DFT results

Calculations on LaSn3Se6 (space group P21/m) with r2SCAN+rVV10 yield a volume of 27.0 Å³/atom. Calculations on monoclinic C9H6INO (space group P21/c) with r2SCAN+rVV10 yield a volume of 11.3 Å³/atom.